When a C substitutional on Zr in HfZrO4 (hafnium zirconate) (space group P-1) (ordered phase of the alloy) is calculated with r²SCAN with HSE06 band edges (remark: a charge may not be stable; the host's gap may be too narrow), the double acceptor level (-1/-2) above E_v is 4.49 eV and the double acceptor level (-1/-2) below E_c is 0.88 eV. When thermal ALD of Mo on Mo(321) from MoO2Br2, then Si2H6 (doses: 10 Pa for 2 s then 100 Pa for 10 s, with 5 s purges) is calculated with a mean-field microkinetic model on RPBE//rev-vdW-DF2 (worse than guessing on published processes) (remark: this model missed its lab check; every site acts as a step edge in the model; some by-products' volatility is assumed; saturation is unsure, as dense layers rebuild the surface; no growth of Mo, with solid SiO2 favoured; that may be false, as this functional puts deposition too far uphill), the net Mo growth per cycle at 100 °C is 0.00 atoms/nm², the net Mo growth per cycle at 200 °C is 0.00 atoms/nm², the net Mo growth per cycle at 300 °C is 0.00 atoms/nm² and the net Mo growth per cycle at 400 °C is 0.018 atoms/nm². We ran rev-vdW-DF2 on single-layer h-BN (no substrate) with Al_B next to V_N (remark: not checked against measurements) and found that its formation energy when neutral (from fcc Al, α-B and N2 gas) is 7.23 eV. We ran r²SCAN on r²SCAN+rVV10 geometries on a surface Ru atom (bonded to O and 9 Ru, and to C of the adsorbate; 1.0 Å below the adsorbate-free surface's top heavy atom) beside the adsorbed product of the step Ru(EtCp)2 → Ru(EtCp)* + EtCp* on Ru(0001), with a quarter layer of O in hcp hollows (2×2) (coverage 0.99 per nm²) (remark: the product may have lower forms) and found that its ground-state partial charge on Ru from Bader analysis is 0.27 e and its final-state Bader charge of Ru, including the core-hole charge is -0.05 e. When the reaction Hf(OtBu)4 → C16H35HfO4* + H* (by C-H scission; Hf(OtBu)4 = tetrakis(tert-butoxo)hafnium) at a full inhibitor layer of 3-hexyne (bound by hexyne → C6H9* + ½ H2; 2.7 per nm²), less one molecule per cell, on bare Cu(111) (1.48 nm² cell) is calculated with r²SCAN+rVV10 (remark: the inhibitors move aside, over an unknown barrier), the Bader charge of the reacting Cu atom at the transition state is 0.16 e, the Bader charge of the reacting C atom at the transition state is -0.19 e and the Bader charge of the reacting H atom at the transition state is -0.12 e. When a Zn atom (bonded to 3 O; to 4 O without the defect; 2.43 Å from the defect) at an O vacancy holding one H (charge +1; as H on metal; the missing O was bonded to 1 Ga and 3 Zn; nearest metals Ga at 1.8 Å, Zn at 1.9 Å, Zn at 2.4 Å, Zn at 3.0 Å and Zn at 3.2 Å) in amorphous GaZnO_x (Ga/Zn = 1/2) is calculated with DFT (r2SCAN) (remark: such values missed their lab check; a learned potential made the glass), the ⁶⁷Zn quadrupole coupling constant (C_Q) is 51.7 MHz and the electric-field-gradient (EFG) asymmetry η is 0.76. We ran LAK on r²SCAN geometries on an O atom (bonded to 1 Ga and 2 Zn; 2.75 Å from the defect) at interstitial H (charge -1; as a hydroxyl; nearest metals Ga at 2.4 Å, In at 2.4 Å, Zn at 2.4 Å, In at 2.7 Å and Ga at 3.4 Å) in InGaZnO4 quenched into the amorphous state at 3 K ps⁻¹ (remark: such values missed their lab check; a learned potential made the glass; metals trap two of the electrons, and in HSE06 such forms are almost never as stable as charge +1; includes a lasting rearrangement of the glass) and found that its ¹⁷O quadrupolar coupling constant C_Q is 4.38 MHz. When HfF5(OH)²⁻ (aq) (six-coordinate octahedral, total spin 0) is calculated with ωB97M-V/SMD//B3LYP-D4 with no outer waters, the IAO charge on Hf is 1.81 e, the average F ligand charge (IAO) is -0.65 e, the net IAO charge on coordinated hydroxide is -0.58 e and the q_IAO(most positive H) is 0.383 e. When Cr on Si's site in zinc-blende SiGe (space group F-43m) (an ordered alloy, net spin 2 μB at charge 0 and 3 μB at charge -1) is calculated with HISS (remark: may be a broken-symmetry spin state; from an extrapolated curve; such barriers missed their lab check, and real ones can be far lower), the classical barrier to electron trapping by the defect in charge state 0, from configuration-coordinate curves is 0.46 eV and the classical hole capture barrier at charge -1 from the configuration coordinate diagram is 0.82 eV. We ran DFT (LDA) on vacancy-compensated Ba-doped Pca2₁ HfO2, Ba on 3.12% of cation sites and vacancies on 1.56% of O sites ((001)-oriented film at -3% biaxial strain, single Hf31BaO63 special quasirandom structure) (remark: not checked against measurements) and found that its mean static dielectric constant at fixed strain is 19.8, its low-frequency dielectric constant along the growth direction at constant strain is 21.6, its mean optical dielectric constant is 5.18, its static dielectric constant along the long a axis at fixed strain is 17.5, its constant-strain static dielectric constant, b-axis component is 20.3 and its static k value along the polar c axis at fixed strain is 21.6. We ran ωB97X-D3(BJ) on a ligand-transfer intermediate in the gas-phase reaction RhCl(CO)2 + AlH3 → RhH(CO)2 + AlH2Cl (spin singlet, original and newly formed bonds coexisting) and found that its d(Al–Cl) for the bond formed by the reaction is 2.24 Å and its Al-Cl MBO (bond formed on reaction) is 0.73. When an O atom (bonded to 2 In and 1 Ga at 1.82 to 2.08 Å) in amorphous phase of In-Ga-Zn-O with 3:1:2 cation stoichiometry (quenched sample no. 2, free of defects) is calculated with LAK on r²SCAN geometries (remark: such values missed their lab check; a learned potential made the glass), the ¹⁷O quadrupolar coupling constant C_Q is 5.27 MHz. When randomly distributed Si_Mo substitutional defects in MoSi2 (moly disilicide) (space group I4/mmm) (5.8 defects per 100 lattice sites, i.e. 17% of the Mo sublattice) is calculated with DFT-PBEsol, the rms displacement u_rms of atoms from their lattice sites is 0.14 Å and the largest principal strain against the perfect crystal at equal volume (in any cell, uncertain by up to 2 points) is 1.1 %. We ran r²SCAN + one-dimensional multiphonon theory with HSE06 coupling on a N-site vacancy in AlN (aluminium nitride) (total spin moment of 0 μB in the +1 charge state and 1 μB in the 0 charge state) (remark: from an extrapolated curve; other routes probably dominate; such values missed their lab check badly, and real capture can be far faster) and found that its electron trapping cross-section at 300 K, direct multiphonon mechanism, trap charge +1 before capture is 1.5e-15 cm². We ran r²SCAN-D4/SMD//B3LYP-D4 on the breaking of the Si-C bond by H2O attack on Si(OH)2F-CH3 (a molecular model of low-k organosilicate) in aqueous media (+3 explicit H2O, pure H2O, direct, no adduct) (remark: this method missed its lab check) and found that its ΔG of the reactant complex vs. separated reactants (25 °C) is 2.3 kJ/mol, its Gibbs energy of the transition state relative to the separated reactants (Si-O forms, Si-C breaks and 3 H transfers, 25 °C) is 163.1 kJ/mol and its relative Gibbs energy of the post-reaction complex (25 °C, separated reactants as zero) is -82.2 kJ/mol. When a free-standing (001) film of 6 cation layers cut from tetragonal (P42/nmc) HfO2 (indexed on a 3.6 × 3.6 × 5.2 Å cell, with 2 × (O replaced by NH) on each face per 25 Å² cell) is calculated with r²SCAN+rVV10 (remark: not checked against measurements; it may have no barrier to the lower form; sensitive to the arrangement of H; only metastable; the k-mesh can miss a band edge), the ionisation energy (mean of both faces) is 4.55 eV, the electron affinity χ (two-surface average) is 1.62 eV and the calculated band gap E_g (counting any surface states) is 2.9 eV.